First-principles data

Task: estimate the rVV10 result for HfSe$_2$ (C2/m).
Answer: hole mass (harmonic mean over directions) 0.309 m_e, shear modulus (Hill average) 18.33 GPa, Young's modulus (Hill average) 46.88 GPa and Poisson's ratio (Hill average) 0.279

Q: What does optB88-vdW give for a freestanding sheet of InBiS (C2/m) (5-layer slab)?
A: The hole mass (harmonic mean over directions) is 0.185 m_e.

Task: estimate the DFT-r2SCAN result for Mg$_2$ZnCdTe$_4$ (I$\bar{4}$).
Answer: hole mass (harmonic mean over directions) 0.345 m_e and energy of mixing from MgZnTe2 and MgCdTe2 in the I-42d structure 2.280 meV/atom

Q: What does DFT-r2SCAN give for InGa$_2$Al$_2$B$_3$P$_8$ (P2)?
A: The hole mass (harmonic mean over directions) is 0.275 m_e and the energy of mixing from Ga3Al2B3P8 and In3Al2B3P8 in the P222 structure is 5.101 meV/atom.

Task: estimate the DFT-r2SCAN result for Zr$_2$FePtAs$_2$ (I$\bar{4}$2d).
Answer: hole mass (harmonic mean over directions) 1.078 m_e

Task: estimate the vdW-DF3-opt2 result for Ca10N4Se3S (P1) (remark: doubtful).
Answer: hole mass (harmonic mean over directions) 0.607 m_e

Task: estimate the r2SCAN+D3(BJ) result for Cu$_2$SnCl$_6$ (R$\bar{3}$) (remark: doubtful).
Answer: hole mass (harmonic mean over directions) 4.191 m_e

Task: estimate the DFT-r2SCAN result for Cd$_2$Zn$_3$Se$_2$Te$_3$ (Cm).
Answer: hole mass (harmonic mean over directions) 0.249 m_e

Q: What does mTASK give for a freestanding sheet of ordered HfS$_{0.5}$Se$_{1.5}$ (Pmn2$_1$) (3-layer slab)?
A: The hole mass (harmonic mean over directions) is 0.235 m_e.

Task: estimate the r2SCAN+rVV10 result for CaCu$_3$Si$_2$Ge$_2$O$_{12}$ (C2/m) (remark: doubtful).
Answer: hole mass (harmonic mean over directions) 4.855 m_e

Q: What does HSEsol give for Cd2SnPbP4 (I-4)?
A: The hole mass (harmonic mean over directions) is 0.130 m_e.

Task: estimate the r2SCAN+rVV10 result for RbCdIrCl$_6$ (P312) (remark: doubtful).
Answer: hole mass (harmonic mean over directions) 2.739 m_e